{"formula": "InSnCrF6", "sg": "P3", "case": "sheet, 1 layer", "xc": "rev-vdW-DF2", "average nearest-neighbor distance [Å]": 1.999, "separation of the outermost nuclei along the surface normal [Å]": 3.660, "cell length a [Å]": 5.817}
{"formula": "antiperovskite Co3PdN", "case": "neutral vacancy on the Pd sublattice, 40-atom cell, from the pure elements", "xc": "HSE06", "remark": "doubtful: it includes the strain energy of another functional's geometry", "formation energy [eV]": 1.05}
{"formula": "ThPt4Ge12", "sg": "Im-3", "case": "Au substituting for Pt, 1 in 8", "xc": "r2SCAN", "substitutional energy [eV]": 1.11}
{"formula": "monoclinic Mo5 Nb6 Rh1", "sg": "C2/m, no. 12", "case": "neutral vacancy on the Nb sublattice (next to 6 Mo and 2 Rh), 24-atom cell", "xc": "r2SCAN", "density of electronic states g(E) within roughly 0.4 eV on either side of the Fermi level [states/eV per atom]": 0.758}
{"formula": "Ba2Sr3Pd", "sg": "Immm", "case": "(010) surface, 11.9 Å film", "xc": "HSE12", "calculated Eg [eV]": 0.00}
{"formula": "monoclinic Ga1 In1 N3 Sc1", "sg": "C2, no. 5", "case": "neutral In on the Ga site (site 2 of 2), 36-atom cell, from the pure elements", "xc": "PBEsol", "formation energy [eV]": 0.71}
{"formula": "triclinic Ga1 In7 S4 Se4", "sg": "P1, no. 1", "case": "neutral vacancy on the In sublattice (site 3 of 7), 32-atom cell, from the pure elements", "xc": "LDA", "remark": "doubtful: it includes the strain energy of another functional's geometry", "formation energy [eV]": 2.66}
{"formula": "monoclinic Hg2 Mg1 Te3", "sg": "Cm, no. 8", "xc": "evGW@r2SCAN", "calculated largest spacing between adjacent energy levels near the Fermi level [eV]": 1.077, "calculated energy gap between occupied and unoccupied states [eV]": 1.077}
{"formula": "trigonal Cd3 Mg1 S3 Se1", "sg": "P3m1, no. 156", "xc": "PBEsol", "calculated largest spacing between adjacent energy levels near the Fermi level [eV]": 0.997, "calculated energy gap between occupied and unoccupied states [eV]": 0.997}
{"formula": "MgSnAt4", "sg": "C2/m", "case": "sheet, 2 layers", "xc": "r2SCAN+D3(BJ)", "IP [eV]": 5.29}
{"formula": "hexagonal Al2 Ca1 Si2", "sg": "P6_3/mmc, no. 194", "case": "As substituting for Si, 1 in 12", "xc": "LDA", "remark": "doubtful: it includes the strain energy of another functional's geometry", "substitutional energy [eV]": -1.01}
{"formula": "tetragonal B2 Rh5 Sc2 Ti1", "sg": "P4/mbm, no. 127", "case": "Se substituting for B, 1 in 8", "xc": "vdW-DF", "density of electronic states g(E) within roughly 0.4 eV on either side of the Fermi level [states/eV per atom]": 0.370}
{"formula": "In6AlAs4Sb3", "sg": "R3m", "case": "neutral In vacancy (site 1 of 6), 42-atom cell, from the pure elements", "xc": "HSE06", "remark": "doubtful: it includes the strain energy of another functional's geometry", "formation energy [eV]": 2.66}
{"formula": "orthorhombic Ca3 Mo2 O10 Pb1", "sg": "Pmm2, no. 25", "xc": "rev-vdW-DF2", "remark": "doubtful: the cell and its end members may not have kept one structure", "mixing energy relative to Pb2MoO5 and Ca2MoO5 in the I4mm structure [meV atom⁻¹]": 0.519}
{"formula": "tetragonal Ru1 V1 W1", "sg": "P4/nmm, no. 129", "case": "(100) slab, 6.1 Å film", "xc": "rev-vdW-DF2", "density of electronic states g(E) within roughly 0.2 eV on either side of the Fermi level [states/eV per atom]": 1.185}
{"formula": "rhombohedral Al1 In6 P7", "sg": "R3m, no. 160", "xc": "HSE06", "calculated largest spacing between adjacent energy levels near the Fermi level [eV]": 1.619, "calculated energy gap between occupied and unoccupied states [eV]": 1.619}
{"formula": "tetragonal Ag3 Cu2", "sg": "P4/nmm, no. 129", "xc": "MACE-MPA-0 (machine-learned potential)", "B0 [GPa]": 93}
{"formula": "tetragonal Au1 In4 Pd1", "sg": "P4/mmm, no. 123", "case": "(101) slab, 7.4 Å film", "xc": "HISS", "density of electronic states g(E) within roughly 0.2 eV on either side of the Fermi level [states/eV per atom]": 0.327}
{"formula": "hexagonal Pb1 Yb1 Zn1", "sg": "P6_3mc, no. 186", "case": "(10-10) slab, 16.3 Å film", "xc": "HSE06", "calculated Eg [eV]": 0.00}
{"formula": "cubic As1 Co1 Ni1", "sg": "F-43m, no. 216", "xc": "r2SCAN+rVV10", "density of electronic states g(E) within roughly 0.4 eV on either side of the Fermi level [states/eV per atom]": 0.691}
{"formula": "Cd4ZnS5", "case": "(010) film, about 10 Å thick ({110} on the underlying cubic axes), with Te for the outermost S", "xc": "LDA", "conduction band minimum below the vacuum level [eV]": 4.26}
{"formula": "monoclinic Al4 Cu2 Ti3", "sg": "C2/m, no. 12", "case": "(001) slab, 6.8 Å film", "xc": "r2SCAN", "density of electronic states g(E) within roughly 0.2 eV on either side of the Fermi level [states/eV per atom]": 0.723}
{"formula": "orthorhombic Bi1 In2 Ir1 O8", "sg": "Cmmm, no. 65", "case": "neutral vacancy on the O sublattice (next to 1 Bi and 2 In), 24-atom cell", "xc": "r2SCAN+D3(BJ)", "remark": "not the ground state", "total magnetic moment per cell [μB]": 4, "maximum local spin moment [μB]": 0.905}
{"formula": "monoclinic N5 Zr6", "sg": "C2/m, no. 12", "xc": "PBEsol", "density of electronic states g(E) within roughly 0.4 eV on either side of the Fermi level [states/eV per atom]": 0.361, "G_VRH [GPa]": 127.9, "Hill-averaged Young's modulus [GPa]": 323.6, "Poisson's ratio (Voigt–Reuss–Hill average)": 0.265, "polycrystalline P-wave velocity [km s⁻¹]": 7.446, "S-wave velocity of the polycrystalline material [km s⁻¹]": 4.211}